First-principles data

| formula | space group | theory | mh* (harmonic average over directions) [m₀] |
|---|---|---|---|
| ScLaB2S6 | R-3 | AM05 | 0.684 |
| ZnK2H2Br2 | P4/mmm | PBE+D3(BJ) | 0.713 |